{"formula": "ε-AuSn2", "xc": "a learned potential, on slabs that it relaxed and DFT didn't", "weighted surface energy ⟨γ⟩ from the Wulff construction (slabs optimised with an ML potential, not with DFT) [J m-2]": 0.913, "Wulff area fraction of the main facet family from slabs relaxed with a machine-learning potential but not with DFT [%]": 17, "flatness of the Wulff polyhedron based on surface slabs relaxed only with a machine-learned force field": 1.11, "elongation of the equilibrium crystal shape from slabs relaxed with a machine-learned potential rather than DFT": 1.03, "ECS sphericity from MLFF-relaxed slabs without DFT relaxation": 0.97}
{"formula": "BaAgTl3(112) surface", "sg": "I4mm, no. 107", "xc": "r²SCAN", "remark": "on the Tl side of (112), next to Ba and Tl, at a higher saddle than the lowest, with the bond at 0.82 Å", "E_TS for H2 dissociation in r2SCAN [eV]": 0.80}